Computed values

Calculations on the zirconium cobalt germanide ZrCo3Ge3 (space group Fmmm) with DFT (r2SCAN) yield a magnetic moment of 0.00 μB per atom.
With DFT (r2SCAN), we obtain for the cobalt gold oxide CoAuO2 (space group P63/mmc) a density of 10.92 g/cm³, an energy above competing phases of -69 meV/atom and a cohesive energy of 4.38 eV/atom.
With DFT (r2SCAN), we obtain for a (110)-oriented surface of V3Fe4Ga intermetallic (space group Im-3m) a surface energy of 2.06 J/m².
With DFT (r2SCAN), we obtain for the manganese palladium germanide MnPdGe2 (space group P31m) a volume of 17.2 Å³ per atom.
Calculations on NbFe2 intermetallic (space group P63/mmc) (double counting: fixed, bands: r2scan, kelvin: 600) with r²SCAN+DMFT at 600 K with a fixed double counting, paramagnetic yield a paramagnet's gap by DMFT of 0.0 eV, a paramagnet's largest lasting local moment along one axis by DMFT of 0.69 μB and a largest instantaneous local moment along one axis by DMFT of 1.94 μB.
With DFT (r2SCAN), we obtain for the gadolinium oxide Gd16O23 (space group P1) a density of 7.59 g/cm³ and a cohesive energy of 6.97 eV/atom.
Calculations on a (01-12)-oriented surface of scandium rhenium carbide ScRe2C2 (space group P-3m1) with DFT (r2SCAN) yield a work function of 3.91 eV.
With DFT (r2SCAN), we obtain for a (112)-oriented surface of vanadium nickel boride VNiB (space group Pnma) (spin-restricted) a work function of 4.78 eV.